AuPb$_{3}$S$_{4}$ (I4/mmm, no. 139)
functional: r2SCAN+rVV10
net magnetic moment: 0.00 μB/atom